First-principles data

Formula	Symmetry	Case	Theory	Remark	Effective mass of electrons [m₀]
NiPt3O8	P-3m1	+0.75% (0001) biaxial strain	r²SCAN+rVV10	-	1.93
BaAlBO3F2	P63/m	pressurized to 12 GPa	DFT-r2SCAN	-	0.94
In2SSeTe	Pm	-	r²SCAN+D3(BJ)	-	0.15
Ag2CdSiSe2Te2	Cm	-	DFT-PBEsol	doubtful: the gap is so narrow that the bands may be inverted	0.05
C7H8S	P21	+2.4% biaxial strain in the (010) plane	r²SCAN+D4	-	1.41
Se2S	P21	-	HSE06+D3	doubtful: it relaxed to a cell whose proportions differ from the given one's by over 8%	0.64
ordered CdSe0.125Te0.875	Pmm2	-	DFT (LDA)	-	0.05
C11H15CuCl2N2O2	P1	pressurized to 4 GPa	rVV10	doubtful: the cell isn't fully relaxed	3.37
n-decane (C10H22)	-	pressurized to 0.5 GPa	mBJ	-	1.08
InGa2AlAs4	Pm	uniaxial strain ε = -0.75% along [100]	DFT-PBEsol	doubtful: the gap is so narrow that the bands may be inverted	0.03
Ba2CoZnO2S2	P3m1	+2.4% biaxial strain in the (0001) plane	DFT-r2SCAN	-	2.55
C9H5N	P-1	pressurized to 2 GPa	r²SCAN+D3(BJ)	doubtful	2.73
Mg2Al2Se5	P-3m1	pressurized to 1 GPa	rev-vdW-DF2	-	0.17
RbBrF2	R-3m	at the lattice parameters of CsBrF2	vdW-DF-cx	-	1.34
InSbTe2	C2/m	-	MS2	-	0.12
CdSc2O4	Fd-3m	pressurized to 4 GPa	HLE17	-	0.48